r²SCAN+SOC gives a Tl substitutional on In in NbIn (I4/mmm) (1 in every 12 substituted) (remark: doubtful: it includes the strain energy of another functional's geometry) a substitution energy of 0.47 eV.
r²SCAN+SOC predicts that Au substituting for Al (site 4 of 4) in Mo3Al8 (C2/m) (1 in 24) has a substitution energy of 1.61 eV.
hybrid DFT (HSE06) predicts that a Sc substitutional on Ti (next to 4 Pd and 4 Ti) in Ti$_2$PdZn (F-43m) (1 in every 16 substituted) has a substitution energy of -0.17 eV.
hybrid DFT (HSE06) gives a Pb substitutional on In in Ca$_2$Zn$_2$In (P4/mbm) (1 in every 6 substituted) a substitution energy of -0.12 eV.
optB86b-vdW gives a Ru substitutional on Ti in tetragonal lead titanate (1 in every 8 substituted) (remark: doubtful: it includes the strain energy of another functional's geometry) a substitution energy of 7.11 eV.
r²SCAN+SOC predicts that a Hg substitutional on Al (11-fold site) in delta-Al$_3$Ni$_2$ (P-3m1) (1 in every 18 substituted) has a substitution energy of 1.59 eV.
hybrid DFT (HSE06) gives a Cd substitutional on Cu in CsCl-type PdCu (1 in every 16 substituted) a substitution energy of -0.83 eV.
MACE-MPA-0 (machine-learned potential) predicts that an Ag substitutional on Pd (next to 6 Ca and 3 Sn) in CaPdSn (P31m) (1 in every 9 substituted) has a substitution energy of 0.91 eV.
PET-OMat-S (machine-learned potential) predicts that a Mo substitutional on Zr in Al$_4$Zr$_2$C$_5$ (C2/m) (1 in every 6 substituted) has a substitution energy of 2.36 eV.
r²SCAN+SOC predicts that a Na substitutional on Ti (site 2 of 2) in D024 TiPd$_3$ (P6$_3$/mmc) (1 in every 12 substituted) (remark: doubtful: it includes the strain energy of another functional's geometry) has a substitution energy of 1.40 eV.
r²SCAN+SOC gives a Hf substitutional on Ca in Ca$_2$MgCu$_3$Sn$_4$ (C222) (1 in every 6 substituted) (remark: doubtful: it includes the strain energy of another functional's geometry) a substitution energy of 2.03 eV.
DFT (r2SCAN) predicts that a La substitutional on Ba in Ba$_2$ZrFeO$_6$ (Fm-3m) (1 in every 6 substituted) (remark: doubtful: it includes the strain energy of another functional's geometry) has a substitution energy of -2.23 eV.